Computed values

When Be1 Se2 Te2 Zn3 (Pmm2) is calculated with r2SCAN, the lowest optical phonon frequency at Γ (imaginary shown as negative) is 51.38 cm⁻¹.
When TaAg3Zn2 (P4/mmm) is calculated with r2SCAN, the near-Fermi-level density of states (DOS, window half-width ≈ 0.2 eV) is 0.378 states/eV per atom, the unscreened plasma energy averaged over polarisation directions is 6.742 eV, the ωp (basal plane) is 7.384 eV, the Drude plasma energy ħω_p along the c axis is 5.225 eV, the direction-averaged ρλ is 9.615 10⁻¹⁶ Ω m² and the ρλ perpendicular to the c-axis is 8.039 10⁻¹⁶ Ω m².
When Ba4Pt2ZnCuSb4 (Imm2) is calculated with optB88-vdW, the volume per atom is 30.3 Å³/atom.
When Mg2 S1 Se3 Zn2 (Pc) is calculated with HSE06, the volume per atom is 23.9 Å³/atom.